DFT results

We ran r²SCAN ΔSCF on r²SCAN+rVV10 geometries on a Zr atom (in C4H13N2OZr; bonded to 2 N and O, and to 3 O of the surface) of the adsorbed product of the step O-Zr(NMe2)3* + H2O → O-Zr(NMe2)2(OH)* + HNMe2 (earlier: Zr(NMe2)4 binds at O-H and loses NMe2 as HNMe2) on hydroxylated h-La2O3(0001) with 10.0 OH nm⁻² (surface concentration Γ = 0.83 nm⁻²) (remark: not checked against measurements; one of several forms of this termination; the surface is metastable, as it has a lower form; the product may have lower forms; less sure for a transition metal in a compound) and found that its initial-state part of the Zr 3d5/2 shift (relative to Zr bonded to 4 N in gaseous Zr(NMe2)4) is -0.44 eV.